Calculated properties

NaAgF2 (C2/m), (100) surface, 13.6 Å film by DFT-PBEsol → electron affinity (EA) 3.84 eV
KH2MnPO5 (Pmn21), (100) surface, 11.3 Å film by DFT-HSE06 (remark: not the ground state) → electron affinity (EA) 1.43 eV
Ga6Te3SeS2 (Cm), two-dimensional structure, 1 layer thick by DFT (LDA) (remark: doubtful) → electron affinity (EA) 3.94 eV
Rb2AgCl7 (C2/m), (010) face, 10.3 Å slab by DFT-r2SCAN → electron affinity (EA) 6.32 eV
α-LiN3, (010) face, 9.9 Å slab by r2SCAN+rVV10 → electron affinity (EA) 1.77 eV
Bi5SbSe2Te7 (Cm), two-dimensional structure, thickness of 2 layers by r2SCAN+D3(BJ) (remark: doubtful) → electron affinity (EA) 4.52 eV
β-KBH4, (100) face, 9.3 Å slab by DFT-HSE06 → electron affinity (EA) 0.91 eV
ScCoH3 (Cmcm), (100) face, 3.4 Å slab by PBEsol+SOC → electron affinity (EA) 2.67 eV
Cd3HgS3Se (Cm), (010) face, 4.2 Å slab by DFT-r2SCAN → electron affinity (EA) 3.79 eV
WMoSSe3 (Pm), two-dimensional structure, thickness of 2 layers by DFT (LDA) (remark: doubtful) → electron affinity (EA) 4.58 eV
Ba4N2HBr (R-3m), (11-20) face, 4.0 Å slab by DFT-PBEsol → electron affinity (EA) 1.12 eV
CoPSe (P213), (001) face, 13.8 Å slab by HSEsol → electron affinity (EA) 4.61 eV